rhodochrosite (manganous carbonate) (R-3c, no. 167)
functional: revTPSS
remark: in its own antiferromagnetic order
net magnetization: 0.0 μB/atom

D022 VNi3
functional: r²SCAN-L
net magnetization: 0.0 μB/atom